monoclinic ZrO<sub>2</sub> in P2<sub>1</sub>/c, monoclinic, nearest-neighbor Nb<sub>Zr</sub>–Mg<sub>Zr</sub> pair, charge -2, spin 1/2, about C1 symmetry, nucleus: Nb with 7 O at 1.99 to 2.28 Å, part of the defect and with the most spin | DFT-HSE06 (remark: transition-metal guests' couplings missed their lab check; much of the isotropic part may be the PAW potential's error; the PAW potential put a test molecule's isotropic part far off; the orbital term is left out, and may be large) | smallest-magnitude principal value of the ⁹³Nb hyperfine tensor: -39.0 MHz | ⁹³Nb principal hyperfine coupling constant of intermediate magnitude: -292 MHz | ⁹³Nb HFC principal value (largest in magnitude): -404 MHz | A<sub>iso</sub>,core(⁹³Nb): -48.3 MHz